First-principles data

Sr2PdZnN in P4/mmm by DFT (PBEsol) → C33 140.5 GPa, C44 33.49 GPa, Drude ħω_p (rms average over x, y and z) 4.010 eV, free-carrier plasma energy in the ab plane 3.629 eV, Drude plasma frequency for light polarized along c 4.679 eV, (ρλ)_avg over directions 19.06 10⁻¹⁶ Ω m²
Cd2HgZn3Se6 in P3m1 by DFT (PBEsol) → C33 102.3 GPa, C44 17.13 GPa, ν_H 0.343, v_L (polycrystal) 3.716 km/s, v_t (polycrystal) 1.816 km/s, Debye temperature derived from elastic moduli 207.0 K
BaZnGa3 in I4mm by HSE06 hybrid DFT → C33 84.88 GPa, C44 42.16 GPa, ν_H 0.215, v_L (polycrystal) 3.950 km/s, v_t (polycrystal) 2.379 km/s, Debye temperature derived from elastic moduli 277.6 K
Na2HfSO6 in R-3 by HISS+SOC → C33 341.9 GPa, C44 99.24 GPa, ν_H 0.269, v_L (polycrystal) 7.553 km/s, v_t (polycrystal) 4.246 km/s, Debye temperature derived from elastic moduli 656.1 K
Ag2GaBTe4 in I-4 by r2SCAN meta-GGA → C33 65.81 GPa, C44 26.47 GPa, Γ-point frequency of the computational cell's topmost phonon branch 483.9 cm^-1, ν_H 0.328, v_L (polycrystal) 3.632 km/s, v_t (polycrystal) 1.836 km/s
WZrMo2S8 in P-6m2 by rVV10 → C33 55.87 GPa, C44 9.06 GPa, ν_H 0.288
Rb2NaAlF6 in P-3m1 by DFT (PBEsol) → C33 54.03 GPa, C44 5.59 GPa, ν_H 0.223, v_L (polycrystal) 3.049 km/s, v_t (polycrystal) 1.821 km/s, Debye temperature derived from elastic moduli 230.6 K
CsAuS2 in P4/mbm by BEEF-vdW → C33 95.01 GPa, C44 7.82 GPa, ν_H 0.279, v_L (polycrystal) 2.580 km/s, v_t (polycrystal) 1.428 km/s, Debye temperature derived from elastic moduli 150.2 K